When substitutional Si on the As site (site 1 of 5) in Ga6PAs5 (space group P3m1, trigonal) (5% Si) is calculated with HSE (remark: doubtful), the total spin magnetic moment of the cell is 0.000 Bohr magnetons and the largest local magnetic moment (spin contribution) is 0.000 Bohr magnetons.